First-principles data

Within r²SCAN, a Zn atom (bonded to 4 O; 3.47 Å from the defect) at an O vacancy holding one H (charge -1; as H on metal; the missing O was bonded to 1 Ga and 3 Zn; nearest metals Ga at 1.8 Å, Zn at 2.1 Å, Zn at 2.2 Å, Zn at 2.8 Å and Zn at 3.2 Å) in amorphous Ga-Zn oxide (Ga:Zn = 1:2) (remark: such values missed their lab check; a learned potential made the glass; metals trap two of the electrons, and in HSE06 such forms are almost never as stable as charge +1) is found to have a ⁶⁷Zn quadrupole coupling constant (C_Q) of 33.8 MHz and a ηQ of 0.73.

Within LAK on r2SCAN geometries, a Zn atom (bonded to 4 O; 3.87 Å from the defect) at interstitial H (charge -1; as a hydroxyl; nearest metals Ga at 2.4 Å, Zn at 2.7 Å, Ga at 2.8 Å, Ga at 3.0 Å and Ga at 3.0 Å) in non-crystalline Ga-Zn oxide of metal composition Ga:Zn = 2:1 (remark: such values missed their lab check; a learned potential made the glass; metals trap two of the electrons) is found to have a ⁶⁷Zn quadrupole coupling constant (C_Q) of 21.8 MHz.